Rb2Hg2PdCl8 in C2/m / r²SCAN+SOC (remark: The holes are so heavy that they may hop rather than move in bands, which the calculation assumes) / σ/τ (undoped, best-conducting axis, 900 K): 0.00028 ×10¹⁸ per Ω m s / undoped σ/τ along the second-best conducting axis at 900 K: 1e-05 ×10¹⁸ per Ω m s / undoped electrical conductivity normalised by relaxation time τ (third principal axis, 900 K): 7.2e-06 ×10¹⁸ per Ω m s
DyAsS in Pnma / HSE06 / intrinsic electrical conductivity divided by the relaxation time at 300 K: 3.9 ×10¹⁸ per Ω m s / intrinsic electrical conductivity divided by the relaxation time at 600 K: 10 ×10¹⁸ per Ω m s / intrinsic electrical conductivity divided by the relaxation time at 900 K: 17 ×10¹⁸ per Ω m s
Mg2Cd3TeS4 in I-4m2 / r²SCAN+SOC / intrinsic electrical conductivity divided by the relaxation time at 900 K: 0.0023 ×10¹⁸ per Ω m s
Ag2AlBO4 in I-4 / r²SCAN+SOC (remark: The undoped crystal's own electrons and holes change the coefficient by 10 μV/K or more up to 10¹⁸ per cm³ at 900 K, and the second set's often at heavier doping and lower temperature too. Those values hang on the gap, and on giving electrons and holes the same relaxation time. r2SCAN usually makes a gap too narrow. HSE06 gives these bands a gap of 2.44 eV; The holes are so heavy that they may hop rather than move in bands, which the calculation assumes) / a-axis electrical conductivity per relaxation time σ/τ of the undoped material at 900 K: 0.0087 ×10¹⁸ per Ω m s / ratio of c-axis electrical conductivity to relaxation time at 900 K without doping: 0.0073 ×10¹⁸ per Ω m s